{"formula": "amorphous HfO2 with a surface OH density of 6.7 nm⁻²", "case": "F atom (bonded to Cl, and to Hf of the surface) of intact adsorbed ClF3, coverage 0.84 per nm²", "xc": "PBEsol ΔSCF on r2SCAN+rVV10 geometries", "remark": "not checked against measurements; one small patch, and a learned potential made the glass; at best metastable, as a reacted form is lower; less sure, as electrons probably drifted into a level that the hole pulls down", "core-level F 1s binding-energy shift (relative to F bonded to Cl in gaseous ClF3, 1.71 Å from its heavy neighbour) [eV]": -3.36}
{"formula": "non-crystalline InGaZnO4 formed by cooling at 270 kelvin per picosecond", "case": "In atom (bonded to 5 O at 2.00 to 2.48 Å), defect-free, quenched sample 6", "xc": "HSE06 on r2SCAN geometries", "remark": "such values missed their lab check, which had only other elements; a learned potential made the glass", "quadrupole coupling C_Q of ¹¹⁵In [MHz]": 386}